Computed values

compound  space group  case  theory  remark  result
m-HfO2  -  N interstitial (N_i), μ_tot(q = 0) = 1 μB, μ_tot(q = -1) = 0 μB  HISS  such values missed their lab check  Franck–Condon relaxation energy in charge state 0 after a vertical transition from charge state -1 1.75 eV; Huang–Rhys S of the final charge state 0 after a vertical transition at the geometry of charge state -1 59; effective phonon energy ħΩ in charge state 0, along the 0/-1 configuration coordinate 26 meV; Franck–Condon relaxation energy in charge state -1 after a vertical transition from charge state 0 1.88 eV; Huang–Rhys S of the final charge state -1 after a vertical transition at the geometry of charge state 0 46; effective phonon energy ħΩ in charge state -1, along the 0/-1 configuration coordinate 38 meV
quartz (SiO2)  P3221, no. 154  Au substitutional on Si (Au_Si), μ_tot(q = +1) = 2 μB, μ_tot(q = 0) = 1 μB  r2SCAN meta-GGA  from an extrapolated curve; such values missed their lab check  Franck–Condon relaxation energy in charge state +1 after a vertical transition from charge state 0 0.65 eV
4H-SiC  -  vacancy-O pair (V_Si–O_C), on a hexagonal C lattice site and a quasi-cubic Si lattice site, total spin moment 2 μB in the 0 charge state and 1 μB in the -1 charge state  HSE06 hybrid DFT  such values missed their lab check  Franck–Condon relaxation energy in charge state 0 after a vertical transition from charge state -1 0.33 eV; Huang–Rhys S of the final charge state 0 after a vertical transition at the geometry of charge state -1 4.7; effective phonon energy ħΩ in charge state 0, along the 0/-1 configuration coordinate 61 meV; Franck–Condon relaxation energy in charge state -1 after a vertical transition from charge state 0 0.33 eV; Huang–Rhys S of the final charge state -1 after a vertical transition at the geometry of charge state 0 4.4; effective phonon energy ħΩ in charge state -1, along the 0/-1 configuration coordinate 66 meV
zinc-blende SiGe  F-43m, no. 216  Nb substitutional on Si (Nb_Si), ordered alloy, total magnetic moment 0 μB for q = +1 and 1 μB for q = 0  HSE06 hybrid DFT  such values missed their lab check  Franck–Condon relaxation energy in charge state +1 after a vertical transition from charge state 0 0.25 eV; Franck–Condon relaxation energy in charge state 0 after a vertical transition from charge state +1 0.39 eV
diamond cubic Si  -  substitutional Ta atom (Ta_Si), μ_tot(q = +1) = 0 μB, μ_tot(q = 0) = 1 μB  HSE06 hybrid DFT  such values missed their lab check  Franck–Condon relaxation energy in charge state +1 after a vertical transition from charge state 0 0.13 eV; Franck–Condon relaxation energy in charge state 0 after a vertical transition from charge state +1 0.51 eV
hexagonal GaN  -  F substitutional on N (F_N), μ_tot(q = +2) = 0 μB, μ_tot(q = +1) = 1 μB  DD-r2SCAN  one charge is never the lowest (negative U); such values missed their lab check  Franck–Condon relaxation energy in charge state +2 after a vertical transition from charge state +1 1.32 eV
β-Si3N4  P63/m  Ge on Si's site next to a vacancy of N, on the N site with 3 Si neighbours at a mean 1.74 Å, net spin 1 μB at charge -2 and 0 μB at charge -3, in a metastable form at charge -3  HISS  such values missed their lab check  Franck–Condon relaxation energy in charge state -2 after a vertical transition from charge state -3 1.14 eV; Huang–Rhys S of the final charge state -2 after a vertical transition at the geometry of charge state -3 25; effective phonon energy ħΩ in charge state -2, along the -2/-3 configuration coordinate 40 meV; Franck–Condon relaxation energy in charge state -3 after a vertical transition from charge state -2 1.05 eV; Huang–Rhys S of the final charge state -3 after a vertical transition at the geometry of charge state -2 26; effective phonon energy ħΩ in charge state -3, along the -2/-3 configuration coordinate 35 meV
InGaZnO4  P2/m, no. 10  Rh substitutional on Ga (Rh_Ga), ordered-cation model, N↑ − N↓ equivalent to 2 μB at q = 0 and 1 μB at q = -1  HISS  such values missed their lab check  Franck–Condon relaxation energy in charge state 0 after a vertical transition from charge state -1 1.10 eV; Huang–Rhys S of the final charge state 0 after a vertical transition at the geometry of charge state -1 36; effective phonon energy ħΩ in charge state 0, along the 0/-1 configuration coordinate 26 meV; Franck–Condon relaxation energy in charge state -1 after a vertical transition from charge state 0 1.10 eV; Huang–Rhys S of the final charge state -1 after a vertical transition at the geometry of charge state 0 37; effective phonon energy ħΩ in charge state -1, along the 0/-1 configuration coordinate 25 meV
wurtzite ZnO  P63mc, no. 186  Zn vacancy (V_Zn), μ_tot(q = -1) = 1 μB, μ_tot(q = -2) = 0 μB  HSE06 hybrid DFT  such values missed their lab check  Franck–Condon relaxation energy in charge state -1 after a vertical transition from charge state -2 0.54 eV; Huang–Rhys S of the final charge state -1 after a vertical transition at the geometry of charge state -2 16; effective phonon energy ħΩ in charge state -1, along the -1/-2 configuration coordinate 25 meV; Franck–Condon relaxation energy in charge state -2 after a vertical transition from charge state -1 0.86 eV; Huang–Rhys S of the final charge state -2 after a vertical transition at the geometry of charge state -1 23; effective phonon energy ħΩ in charge state -2, along the -1/-2 configuration coordinate 32 meV
monoclinic Ga2O3  -  Mg substitutional on Ga (Mg_Ga), Ga site surrounded by 6 O atoms averaging 2.00 Å away, m_tot(q = +1) = 2 μB, m_tot(q = 0) = 1 μB, q = 0 not in its ground-state configuration  HSE06 hybrid DFT  from an extrapolated curve; such values missed their lab check  Franck–Condon relaxation energy in charge state +1 after a vertical transition from charge state 0 1.04 eV; Huang–Rhys S of the final charge state +1 after a vertical transition at the geometry of charge state 0 28
alpha-Al2O3  R-3c, no. 167  Os substitutional on Al (Os_Al), net spin moment: 1 μB for charge -4, 2 μB for charge -5, metastable defect configuration for charge -4  HISS  one charge is never the lowest (negative U); the same atoms are lower as another defect; an unsure charge correction; such values missed their lab check  Franck–Condon relaxation energy in charge state -4 after a vertical transition from charge state -5 1.85 eV; Huang–Rhys S of the final charge state -4 after a vertical transition at the geometry of charge state -5 56; effective phonon energy ħΩ in charge state -4, along the -4/-5 configuration coordinate 28 meV; Franck–Condon relaxation energy in charge state -5 after a vertical transition from charge state -4 2.16 eV; Huang–Rhys S of the final charge state -5 after a vertical transition at the geometry of charge state -4 67; effective phonon energy ħΩ in charge state -5, along the -4/-5 configuration coordinate 28 meV